Calculated properties

Within r2SCAN molecular dynamics, the recoil ejection of Cu from the surface of bare Cu(110) surface (kick along the outward normal to the Cu atom, which has 11 Cu-Cu bonds to the surface and lies 1.14 Å below the highest atom, 0.72 nm² cell at 0 K, one trajectory after a recoil of 5.978 eV) is found to have a vertical rise Δz of Cu at 98.04 fs of 3.53 Å, a vertical rise Δz of Cu at 120.01 fs of 4.06 Å, a vertical rise Δz of Cu at 147.49 fs of 4.59 Å, a vertical rise Δz of Cu at 175.93 fs of 5.03 Å and a vertical rise Δz of Cu at 217.78 fs of 5.57 Å.